Bi2Se3 (0001) grown on KNdTe2 (0001) by r2SCAN+rVV10 → work of separation W_sep 0.240 J/m^2, shortest nearest-neighbour distance across the interface 3.14 angstrom, interface dipole potential 1.95 eV
PbTi3O7 (001) grown on PtF4 (110) by r2SCAN+rVV10 → work of separation W_sep 1.16 J/m^2, shortest nearest-neighbour distance across the interface 2.04 angstrom, interface dipole potential -2.88 eV
LaS (100) grown on Ti3Al (0001) by r2SCAN+rVV10 → work of separation W_sep 1.85 J/m^2, shortest nearest-neighbour distance across the interface 2.53 angstrom, contact potential difference Φ(film) − Φ(substrate) -2.38 eV
P63/mmc Ti(10-10) on P21/m Pt6Si5(001) by r2SCAN+rVV10 → work of separation W_sep 4.59 J/m^2, shortest nearest-neighbour distance across the interface 2.51 angstrom, contact potential difference Φ(film) − Φ(substrate) -1.26 eV
C2/m Hf2Te(001) on Amm2 BaTiO3(010) by r2SCAN+rVV10 (remark: this method failed a lab check: work of separation) → work of separation W_sep 1.14 J/m^2
P63/mmc Zn(0001) on C2/m Sb2AsS2(20-1) by r2SCAN+rVV10 (remark: this method failed a lab check: work of separation) → work of separation W_sep 0.587 J/m^2
SrS2 (100) grown on K2S3 (110) by r2SCAN+rVV10 → work of separation W_sep 0.585 J/m^2, shortest nearest-neighbour distance across the interface 2.96 angstrom, interface dipole potential 1.02 eV
SmSI (0001) grown on GaAs (111)A, coincidence cell 3 by r2SCAN+rVV10 → work of separation W_sep 0.225 J/m^2, shortest nearest-neighbour distance across the interface 3.45 angstrom, interface dipole potential -0.282 eV
TiN (100) grown on Y2C (0001) by r2SCAN+rVV10 → work of separation W_sep 2.11 J/m^2, shortest nearest-neighbour distance across the interface 2.43 angstrom, contact potential difference Φ(film) − Φ(substrate) -1.11 eV
RbO (011) grown on AlP (100) by r2SCAN+rVV10 → work of separation W_sep 0.576 J/m^2, shortest nearest-neighbour distance across the interface 1.76 angstrom, interface dipole potential -2.34 eV
TiC (100) grown on InGaZnO4 (11-20) by r2SCAN+rVV10 (remark: this method failed a lab check: work of separation) → work of separation W_sep 1.67 J/m^2
Ag (111) grown on Ca2Ge (100) by r2SCAN+rVV10 (remark: this method failed a lab check: work of separation) → work of separation W_sep 1.16 J/m^2
F-43m BeTe(110) on I41/amd BaCu2O2(100) by r2SCAN+rVV10 → work of separation W_sep 0.375 J/m^2, shortest nearest-neighbour distance across the interface 2.37 angstrom, interface dipole potential 0.395 eV
Fm-3m Ar(100) on Fm-3m MgO(100) by r2SCAN+rVV10 → work of separation W_sep 0.140 J/m^2, shortest nearest-neighbour distance across the interface 3.20 angstrom, interface dipole potential -0.315 eV
CaTa4O11 (10-12) grown on BaZnOS (010) by r2SCAN+rVV10 → work of separation W_sep 1.05 J/m^2, shortest nearest-neighbour distance across the interface 2.39 angstrom, interface dipole potential 0.153 eV
AgInS2 (110) grown on AlGaAs2 (100) [zincblende (110)] by r2SCAN+rVV10 → work of separation W_sep 1.63 J/m^2, shortest nearest-neighbour distance across the interface 2.27 angstrom, interface dipole potential 0.154 eV